With HSE06 (relaxed in HSE06), we obtain for N on O's site in amorphous InGaZnO4 of low density (5.24 g/cm³) (at an O site originally bonded to Ga at 1.86 Å, Ga at 1.88 Å, Zn at 2.04 Å) (remark: a learned potential made the glass; not checked against measurements, and a related check on crystals missed; one site in one model) a transition level below conduction band (+1/0) of 1.34 eV, a transition level below conduction band (0/-1) of 0.74 eV, a transition level above valence band (+1/-1) of 1.69 eV, a transition level above valence band (+1/0) of 1.39 eV and a transition level above valence band (0/-1) of 1.99 eV.